Calculated properties

binary-encounter-Bethe (BEB) theory on Hartree-Fock orbitals with an ωB97M-V threshold run on gaseous GaH3(OH2), name: aquatrihydridogallium (remark: this method missed its lab check) finished: peak total electron-impact ionization cross section = 6.75 Å²
DFT-r2SCAN run on Br/Si(100)-(2×1) (two Br per dimer, one on each atom), one impact of a neutral 25 eV Br atom, incident along the normal, aimed at a point 0.1 Å from the highest Si atom, on a line that passes 0.77 Å from Br 2.1 Å above the top and 0.10 Å from Si at the top, slab at 0 K, at the moment of the greatest force on the projectile (remark: not checked against measurements; one trajectory, not a mean) finished: potential energy (relative to the slab at rest and the projectile far away) = 10.21 eV
PBEsol ΔSCF on r2SCAN+rVV10 geometries run on H/Ge(100)-(2×1) (1 ML, one H per dimer atom), F atom (bonded to Ge of the surface) of reacted NF3 (split into F2N (on Ge) and F (on Ge)), coverage 0.78 per nm² (remark: not checked against measurements; other products may be lower) finished: core-level F 1s binding-energy shift (relative to F bonded to N in gaseous NF3) = -5.89 eV
rev-vdW-DF2 run on Ir(acac)(CO)2 adsorbed on Ir(211) precovered with 7.7 NH per nm², 1.82 nm² cell, acac: acetylacetonate (remark: it may split as it lands) finished: longest Ir-C bond length within the adsorbate = 2.25 Å